Simulation summary

compound, space group, system, observed, theory, remark, electron affinity [eV]
1T-PtSe2, P-3m1, "sheet, 1 layer", -, rev-vdW-DF2, -, 4.5
2H β-GaSe, -, "sheet, number of layers: 3", GaSe (phase not stated): electron affinity 3.35 eV, DFT (LDA), -, 4.0
alpha-quartz GeO2 (0001) surface, P3221, slab thickness = 5.7 Å, -, PBE+D3(BJ), -, 6.2
Al3PAs2 (100) surface, I-4m2, slab thickness = 10.0 Å, -, DFT-r2SCAN, -, 4.5
vacancy-ordered double perovskite Cs2SnI6 (111) surface, -, slab thickness = 20.0 Å, -, DFT-r2SCAN, -, 5.4
AuInTe2 (11-20) surface, P3m1, slab thickness = 9.1 Å, -, DFT (LDA), -, 4.4
AlIn5As6 (010) surface, Cm, slab thickness = 6.4 Å, -, DFT-PBE, -, 4.5
MoSSe, P-3m1, "sheet, 5 layers", -, DFT-PBEsol, doubtful, 3.9